optB88-vdW//rev-vdW-DF2 gives the reaction Al(N(CH3)2)2Cl* → Al(N(CH3)2)2* + Cl* on Al/Co-terminated CoAl(110) (remark: this method puts whole depositions too far uphill) a ΔrE for separately adsorbed species of 0.18 eV.
r²SCAN on r²SCAN+rVV10 geometries predicts that the reaction Si-O + NH3 → Si-NH2 + H-O of one molecule with one Si-O bond in MgSiO3 in the amorphous state (typical-bond average, N = 3) (remark: the same calculation in r2SCAN+rVV10 missed its lab check on reaction energies; a learned potential made the glass; the search is unsure in glasses with a metal; at some sites the attacked bond doesn't fully break; includes a settling of the glass itself; at some sites it includes a settling of the glass itself) has a net reaction energy E_rxn (reference: molecule in vacuum and empty glass matrix, negative values favorable) of 1.86 eV.
rev-vdW-DF2 gives the reaction Al(CH3)Br* → Al(CH3)* + Br* on Al-terminated Al3Ti(110) (remark: this method puts whole depositions too far uphill) a ΔrE for separately adsorbed species of 0.19 eV.
r²SCAN+rVV10 predicts that the reaction O-[C4H12NSi]* + HfCl4 → O-HfCl3* + [C4H12NSi]Cl at a full inhibitor layer of bis(dimethylamino)dimethylsilane (bound by SiMe2(NMe2)2 + H* → SiC4H12N* + C2H7N; 1.8 per nm²), less one molecule per cell, on amorphous Al2O3 with 7.2 OH/nm² (1.11 nm² of surface per supercell) (remark: not checked against measurements; one patch of a glass that a learned potential made; the slab has a lower form) has a ΔEr for forming the adsorbed products from the non-interacting reactants of -0.92 eV and a reaction energy including product desorption, relative to the separated reactants of 0.16 eV.
r²SCAN+rVV10//rev-vdW-DF2 gives the reaction Co(iPr-amd)2* + H* → Co(iPr-amd)* + HiPr-amd* on Co(0001) (HiPr-amd: N,N'-diisopropylacetamidine, iPr-amd: N,N'-diisopropylacetamidinate) (remark: this method puts whole depositions too far uphill) a ΔrE for separately adsorbed species of 0.05 eV.
r²SCAN+rVV10//rev-vdW-DF2 gives the reaction Ru(Me-amd)(CO)* → Ru(CO)* + Me-amd* on Al-terminated RuAl(100) (Me-amd: N,N'-dimethylacetamidinate) (remark: this method puts whole depositions too far uphill) a ΔrE for separately adsorbed species of 0.27 eV.
r²SCAN+rVV10//rev-vdW-DF2 predicts that the reaction Mo(N(CH3)2)4* → Mo(CH3NCH2)(N(CH3)2)3* + H* on Mo(321) (remark: this method puts whole depositions too far uphill) has a ΔrE for separately adsorbed species of -0.91 eV.
optB88-vdW//rev-vdW-DF2 gives N(CH3)2 loss from AlH(N(CH3)2)* to give AlH* + N(CH3)2* on Al3Ta(110) (Al-terminated) (remark: this method puts whole depositions too far uphill) a ΔrE for separately adsorbed species of 0.52 eV.
HSE06-D3(BJ)//r²SCAN+rVV10 with a ωB97M-V cluster correction gives the etch step (*Si)SiF3 → *SiF + SiF2(g) (SiF2 leaving; once the site has reacted with 2 HF) on Si(111) with one H on each top Si atom (periodic surface cell, 1.15 nm² in area) (remark: not checked against measurements) a reaction energy with the products still adsorbed of 1.41 eV.
rev-vdW-DF2 gives MoO(OH)Cl2* → Mo(OH)Cl2* + O* on the Mo/N-terminated β-Mo2N(001) surface (remark: this method puts whole depositions too far uphill) a ΔrE for separately adsorbed species of 1.05 eV.
ωB97M-V//r²SCAN+rVV10 predicts that the reaction N-H* + HfCp2Cl2 → N-Hf(C5H5)2Cl* + HCl (HfCp2Cl2 = dichlorobis(cyclopentadienyl)hafnium) on amorphous Si3N4 film surface with NH2 and NH site densities of 4.3 and 4.3 nm⁻², respectively (1.16 nm² of surface per supercell) (remark: not checked against measurements; its edge-sharing tetrahedra may be unusually reactive; one patch of a glass that a learned potential made; the slab has a lower form) has a reaction energy including product desorption, relative to the separated reactants of 0.43 eV.
HSE06-D3(BJ)//r²SCAN+rVV10 gives the reaction [C4H9S]* + MoO2Cl2 → Cl* + [C4H9S]MoO2Cl at a full inhibitor layer of butanethiol (bound by BuSH + OH* → C4H9S* + H2O; 5.2 per nm²), less one molecule per cell, on amorphous InGaZnO4 with 6.9 OH/nm² (1.16 nm² of surface per supercell) (remark: not checked against measurements; one patch of a glass that a learned potential made; the slab has a lower form) a ΔEr for forming the adsorbed products from the non-interacting reactants of -0.84 eV.
rev-vdW-DF2//r²SCAN+rVV10 predicts that the reaction pyridine → C5H4N* + H* (by C-H scission) on TiN(111) + 1 ML O (next-layer N sites) + 1/3 ML H (on O) (0.93 nm² of surface per supercell) (remark: not checked against measurements) has a ΔEr for forming the adsorbed products from the non-interacting reactants of 0.93 eV.
rev-vdW-DF2//r²SCAN+rVV10 gives the reaction Ga (second layer) + Si (top layer) → Ga (top layer) + Si (second layer) (direct exchange between the top two layers; the two bonded atoms swap places directly, with no adatom or vacancy to help) on bare Si(001)-(2×1) surface, biaxial strain −1.5% (slab model with a 2.29 nm² lateral cell) (remark: not checked against measurements) a reaction energy (ΔE_rxn) of -0.51 eV and a ΔE_rxn, product at the best site found of -0.61 eV.
optB88-vdW//rev-vdW-DF2 predicts that the reaction SiCl* → Cl* + Si* on Si-terminated ZrSi2(021) (axes c < a < b) (remark: not checked against measurements) has a ΔrE for separately adsorbed species of -0.43 eV.
r²SCAN+rVV10//rev-vdW-DF2 predicts that CH3NC(CH3)(O)O* → CH3C(O)O* + CH3N* on Cu(111) (remark: not checked against measurements) has a ΔrE for separately adsorbed species of -1.18 eV.
rev-vdW-DF2 predicts that Al(CH3)2Cl* → Al(CH3)Cl* + CH3* on Rh(111) (remark: this method puts whole depositions too far uphill) has a ΔrE for separately adsorbed species of -0.32 eV.
optB88-vdW//rev-vdW-DF2 gives CH3C(O)CHCHCHCH* dissociation to CH3C(O)CHCCHCH* + H* at the (111) surface of iridium (remark: not checked against measurements) a ΔrE for separately adsorbed species of -0.23 eV.
RPBE//rev-vdW-DF2 gives CH2NHC* dissociation to CHNHC* + H* at the (10-11) surface of ruthenium (remark: not checked against measurements) a ΔrE for separately adsorbed species of -0.17 eV.
optB88-vdW//r²SCAN+rVV10 predicts that the reaction [C2H3O2]* + Ru(tmm)(CO)3 → [C2H3O2]Ru(tmm)(CO)2* + CO (Ru(tmm)(CO)3 = tricarbonyl(trimethylenemethane)ruthenium) at a full inhibitor layer of acetic acid (bound by AcOH + OH* → C2H3O2* + H2O; 5.7 per nm²), less one molecule per cell, on wurtzite CoO(0001) with 5.7 bridging OH per nm² (a model of cobalt's native oxide) (1.40 nm² cell) (remark: not checked against measurements; this method nearly closes the oxide's gap) has a ΔEr for forming the adsorbed products from the non-interacting reactants of 0.54 eV and a reaction energy including product desorption, relative to the separated reactants of 1.52 eV.
rev-vdW-DF2 gives the splitting of the BN adsorbate into boron and nitrogen adatoms on the silicon-terminated (011) face of PtSi (unit-cell edges b < a < c) (remark: not checked against measurements; the surface itself rearranges) a ΔrE for separately adsorbed species of 2.31 eV.
RPBE//rev-vdW-DF2 gives the elementary step CH3NH* + * → CH2NH* + H* on TaSi2(10-12) with Si termination (remark: not checked against measurements; the surface itself rearranges) a ΔrE for separately adsorbed species of 0.63 eV.
ωB97M-V//r²SCAN+rVV10 predicts that the reaction O-H* + HfCl4 → O-HfCl3* + HCl at a full inhibitor layer of butanethiol (bound by BuSH + OH* → C4H9S* + H2O; 3.3 per nm²) on amorphous HfO2 with 6.7 OH/nm² (1.19 nm² of surface per supercell) (remark: not checked against measurements; one patch of a glass that a learned potential made) has a reaction energy including product desorption, relative to the separated reactants of -0.85 eV.
PBE0-D3(BJ) on r²SCAN+rVV10 geometries gives the reaction Al-O + H2O → Al-OH + H-O of one molecule with one Al-O bond in HfAl2O5 in the amorphous state (for cleavage of one typical Al–O bond of length 1.75 Å, Al center bound to 4 O, departing O bound to 1 Al and 2 Hf, angles at O of 96° and 126° to the bond) (remark: the same calculation in r2SCAN+rVV10 missed its lab check on reaction energies; a learned potential made the glass; other bonds change too; the search is unsure in glasses with a metal; the attacked bond doesn't fully break; includes a lasting rearrangement of the glass) a net reaction energy E_rxn (reference: molecule in vacuum and empty glass matrix, negative values favorable) of 0.47 eV.